{"formula": "cubic Ta", "sg": "Im-3m, No. 229", "case": "in shear on (110) along [001], other stresses relaxed", "xc": "r2SCAN", "bond length d of the most stretched Ta–Ta pair at a shear strain of 0% [Å]": 2.860, "bond length d of the most stretched Ta–Ta pair at a shear strain of 1.4% [Å]": 2.879, "bond length d of the most stretched Ta–Ta pair at a shear strain of 3.5% [Å]": 2.907, "bond length d of the most stretched Ta–Ta pair at a shear strain of 7% [Å]": 2.953, "bond length d of the most stretched Ta–Ta pair at a shear strain of 10.5% [Å]": 3.000, "bond length d of the most stretched Ta–Ta pair at a shear strain of 14% [Å]": 3.058}